Simulation summary

According to DFT (r2SCAN), zinc silicate (Zn$_2$SiO$_4$) [R$\bar{3}$] has an effective longitudinal optical phonon frequency of 63 meV.

At the r2SCAN+rVV10 and r2SCAN level, CaSr$_2$As$_2$ [Ibam] shows an effective longitudinal optical phonon frequency of 19 meV.

At the DFT (r2SCAN) level, CuLa$_3$O$_2$S$_3$ [Pnma] shows an effective longitudinal optical phonon frequency of 41 meV.

According to r2SCAN+U, NiSrTeO$_6$ [P312] has an effective longitudinal optical phonon frequency of 47 meV.

At the DFT (r2SCAN) level, brookite titanium dioxide shows an effective longitudinal optical phonon frequency of 94 meV.

According to DFT (r2SCAN), fergusonite lanthanum niobate [C2/c] has an effective longitudinal optical phonon frequency of 58 meV.

According to r2SCAN+rVV10 and r2SCAN, Tl6SI4 [P4/mnc] has an effective longitudinal optical phonon frequency of 15 meV.

At the DFT (r2SCAN) level, calcium zirconium borate (CaZr(BO$_3$)$_2$) [R$\bar{3}$] shows an effective longitudinal optical phonon frequency of 74 meV.

At the r2SCAN+rVV10 and r2SCAN level, AgTbBaTe$_3$ [Cmcm] shows an effective longitudinal optical phonon frequency of 17 meV.

At the DFT (r2SCAN) level, Cu6TaNbS8 [P-4m2] shows an effective longitudinal optical phonon frequency of 50 meV.

According to DFT (r2SCAN), YCuMgSe3 [P21/m] has an effective longitudinal optical phonon frequency of 29 meV.

At the r2SCAN+rVV10 and r2SCAN level, Ca$_2$BaS$_3$ [P$\bar{3}$m1] shows an effective longitudinal optical phonon frequency of 39 meV.

According to r2SCAN+rVV10 and r2SCAN, Cr$_2$PtO$_8$ [C2/m] has an effective longitudinal optical phonon frequency of 99 meV.

According to r2SCAN+rVV10 and r2SCAN, Ba$_2$GeSb$_4$S$_{10}$ [P4$_2$/mbc] has an effective longitudinal optical phonon frequency of 26 meV.

At the DFT (r2SCAN) level, CaAl2As2 [R-3m] shows an effective longitudinal optical phonon frequency of 34 meV.

According to r2SCAN+rVV10 and r2SCAN, NaGaTe2 [I4/mcm] has an effective longitudinal optical phonon frequency of 19 meV.